*AlF2 → *AlF + *F over Ir(111) | r2SCAN+rVV10//rev-vdW-DF2 (remark: this method puts whole depositions too far uphill) | reaction energy with each species adsorbed separately: 1.10 eV
dried amorphous SiO2 surface exposing strained Si sites (free OH density 1.4 nm⁻²), reaction PCl3 → PCl2* + Cl* (opening one of the surface's Si-O bonds), supercell area of 1.45 nm² | optB88-vdW//r2SCAN+rVV10 (remark: not checked against measurements; one patch of a glass that a learned potential made; the slab has a lower form) | reaction energy with the products still adsorbed, referenced to the separated reactants: -1.60 eV
*WO2Br2 → *WOBr2 + *O over W(110) | r2SCAN+rVV10//rev-vdW-DF2 (remark: this method puts whole depositions too far uphill; a bond is so stretched that an adsorbate may be little more than its pieces) | reaction energy with each species adsorbed separately: -0.26 eV
otherwise clean Si(001)-2×1, reaction Ga(CH3)2* → GaCH3* + CH3* (decomposition of an adsorbed fragment; the group's CH3 moves to a surface Si atom that is three or more bonds from its site, and its Ga atom bonds to a surface Si atom that is two bonds from its site) at the two atoms of one dimer (Si-Ga(CH3)2 and Si-CH3), 2.36 nm² cell | r2SCAN+rVV10 (remark: not checked against measurements) | reaction energy into the product at the optimal site identified: -1.54 eV